First-principles data

RaMgCl$_{4}$ (space group No. 88) by r²SCAN+rVV10 -> formation energy per atom -2.55 eV/atom
BiInO$_{2}$F$_{2}$ (space group No. 14) by HSE06 -> computed minimum direct band gap 3.17 eV, bandgap calculated with spin–orbit coupling (SOC) 2.89 eV, mass density 7.97 g cm⁻³, decomposition energy ΔE$_{d}$ (compound minus competing phases) 36 meV/atom
hcp Tl, (0001) slab by r2SCAN -> specific surface energy 0.36 J m⁻²; vs measured: Tl (phase not stated): mean surface energy 0.562 J/m² (545 K, in vacuum or argon)
LaBiSe (space group No. 129) by r²SCAN+rVV10 -> computed bandgap 0.00 eV